Simulation summary

[r2SCAN+rVV10] rhombohedral Na4LiPa3Te8 in R-3m: saturation magnetisation μ_0M_s = 0.093 T, spin polarization at the Fermi level = 100 %
[r²SCAN] tetragonal NiZn4 in I4/m: formation enthalpy = -0.14 eV per atom